Co2Al4O9 in P-3 | r2SCAN meta-GGA | volume 8 Å³ per atom